Computed values

Calculations on Nb2 Pt1 in #129 with SevenNet-l3i5 (machine-learned potential) yield a lowest optical phonon frequency at Γ (imaginary shown as negative) of 63.96 1/cm.